We ran r²SCAN on NiCuSn2 intermetallic (Pmma) and found that its C_abs/V of a small sphere in water (400–700 nm) is 15 μm²/μm³ and its C_abs/V of a small sphere in water (700–1350 nm) is 3.8 μm²/μm³.